DFT results

formula & symmetry & case & method & ionization energy [eV] & measured \\
\hline
2H-SnS2 & P-3m1 & sheet, 3 layers & LDA & 6.84 & SnS2 (P-3m1): ionisation energy 6.54 eV \\
γ-gallium selenide & - & sheet, 2 layers & HSE06@PBE & 5.87 & GaSe (phase not stated): ionisation energy 5.4 eV \\
α-cadmium sulphate (100) surface & - & 6.6 Å film & HSE06 & 8.88 & - \\
cadmium germanium nitride (11$\bar{2}$0) surface & P3m1 & 4.9 Å film & PBEsol & 5.35 & - \\
germanium disulfide & P4$_{2}$/nmc & sheet, 4 layers & r2SCAN+D3(BJ) & 5.91 & - \\
ZnPbO$_{2}$ (010) surface & P2$_{1}$/m & 5.5 Å film & HSE06+D3(BJ) & 5.82 & - \\
Li$_{3}$Cl$_{2}$I (100) surface & I4/mmm & 3.9 Å film & PBEsol & 5.44 & - \\
ZrTiSe4 & - & sheet & PBEsol & 5.35 & - \\